Computed values

crystal; symmetry; case; functional; remark; result
amorphous SiO2 with 4.1 OH/nm²; -; "reaction C2H3O2* + NH3 → AcOH + NH2* at a full inhibitor layer of acetic acid (bound by AcOH + OH* → C2H3O2* + H2O; 3.4 per nm²), 1.45 nm² supercell"; HSE06-D3(BJ)//r2SCAN+rVV10; "r2SCAN+rVV10 missed its lab check on layers' densities and losses; a higher saddle may lie on the way; one patch of a glass that a learned potential made; the slab has a lower form"; "activation barrier (from the adsorbed state) 0.81 eV; transition-state energy (relative to the separated reactants) 0.32 eV"
H2Se on unpassivated NiAl(110); -; molecular adsorption, coverage 1.08 nm⁻²; r2SCAN+rVV10; at best metastable, as a reacted form is lower in r2SCAN+rVV10; "shortest bond from adsorbate Se to surface Ni 2.40 Å; largest change in Se-H bond length on adsorption 0.018 Å"
dissociation of adsorbed BH2I into adsorbed BHI and H on Mo(321); -; -; r2SCAN+rVV10//rev-vdW-DF2; not checked against measurements; reaction energy (each species adsorbed separately) 0.05 eV
gas-phase dissociation InMe2F⁻ → InMeF + CH3⁻; -; -; ωB97M-V//ωB97X-D3(BJ); not checked against measurements; dissociation energy at 0 K 3.27 eV
IGZO; P2/m, monoclinic; Rh(Ga), cation-ordered structure, total magnetic moment 0 μB for q = +2 and 1 μB for q = +1; HSE06; such energies were too low in their lab check; "vertical emission energy if radiative (electron capture at charge +2) 1.21 eV; vertical photoionization energy (hole release from charge +2) 1.81 eV"
dissociative electron attachment to gas-phase SiCl2(SH) forming SH⁻ and SiCl2; -; -; ωB97M-V//ωB97X-D3(BJ); not checked against measurements; thermochemical threshold energy at 0 K -0.40 eV
gaseous Hf(NMe2)(OH)3; -; name: (dimethylamido)trihydroxohafnium; ωB97M-V without VV10//ωB97X-D3(BJ); -; dipole moment 0.51 D
N_O in a-Ga2O3; -; O site, d(Ga–O) = 1.86, 1.86, 1.91 Å in the defect-free cell; r2SCAN; "a learned potential made the glass; not checked against measurements, and a related check on crystals missed; a single hole may be bound too weakly; one site in one model; includes a lasting rearrangement of the glass"; "transition level below conduction band (+1/0) 0.44 eV; transition level above valence band (+1/0) 2.06 eV"
ring-opening of surface-bound cyclo[CCCHCHCH] into CCHCHCHC* on the aluminum/rhodium-terminated (110) facet of RhAl; -; -; rev-vdW-DF2; not checked against measurements; reaction energy (each species adsorbed separately) 0.25 eV
MgO(100)-supported Ta_6 cluster (bare support); -; most stable structure located, not reacted with the substrate; PBEsol; the same calculation in r2SCAN+rVV10 missed its lab check; "binding energy per atom against isolated adatoms (positive if bound) 3.99 eV; energy per atom relative to the bulk metal 2.73 eV; binding energy per atom against free atoms (positive if bound) 6.20 eV; energy to split into adsorbed clusters of 4 and 2 atoms 5.39 eV; energy to split into adsorbed clusters of 3 and 3 atoms 7.52 eV"
oxygen vacancy (V_O) close to the interface between amorphous HfO2 and amorphous InGa3Zn2O8; -; distance to interface 2 = 4.2 Å, in a-HfO2, Hf coordination number 3, EF − E_VBM(a-InGa3Zn2O8) = 0, μ from the O2 molecule; HISS; "one site in one model; not converged with the cell's size; a lower structure may be missing; not checked against measurements"; formation energy (charge +2) -2.39 eV
SnF4 (001); -; reaction Sn(hfac)* + 3 F* → Sn vacancy + SnF3(hfac)(g) at a top Sn atom (originally bonded to 6 F), 1.65 nm² surface cell; HSE06-D3(BJ)//r2SCAN+rVV10; not checked against measurements; desorption energy of the etch product 3.72 eV